First-principles data

Q: What does transition-state theory on HSE06-D3(BJ)//r2SCAN+rVV10 give for the reaction O-[C5H13O2Si]* + MoO2Cl2 → O-MoOCl2(O[C5H13O2Si])* at a full inhibitor layer of trimethoxy(propyl)silane (bound by Si(nPr)(OMe)3 + H* → SiC5H13O2* + CH4O; 2.8 per nm²), less one molecule per cell, on amorphous SiO<sub>2</sub> surface bearing 4.1 OH groups per nm² (surface cell area 1.45 nm², p = 10 Pa) (remark: not checked against measurements; from a constrained structure, not a true saddle; one patch of a glass that a learned potential made; the product can fall back, so it assumes a further step that takes 1 s; the slab has a lower form; the true top may be higher; with estimated vibrations)?
A: The lg(r<sub>net</sub> / s⁻¹) per site, competing pathways excluded, T = 250 °C is -11.3, the lg(r<sub>net</sub> / s⁻¹) per site, competing pathways excluded, T = 400 °C is -11.8 and the lg(r<sub>net</sub> / s⁻¹) per site, competing pathways excluded, T = 550 °C is -12.1.